Computed values

Task: estimate the r2SCAN result for monoclinic Sc6Pt5Ge [No. 10].
Answer: electrons per atom (filled shells, Sc 3d) 1.8, band centre from the Fermi level (filled shells, Sc 3d) -2.88 eV, electrons per atom (filled shells, Pt 5d) 9.0, band centre from the Fermi level (filled shells, Pt 5d) -3.77 eV, electrons per atom (filled shells, Ge 4s) 1.5 and band centre from the Fermi level (filled shells, Ge 4s) -8.97 eV

Task: estimate the r2SCAN+U result for monoclinic Y3Fe4CmO12 [No. 6].
Answer: electrons per atom (filled shells, Cm 5f) 7.1, band centre from the valence band top (filled shells, Cm 5f) -0.73 eV, electrons per atom (filled shells, O 2p) 5.0 and band centre from the valence band top (filled shells, O 2p) -2.68 eV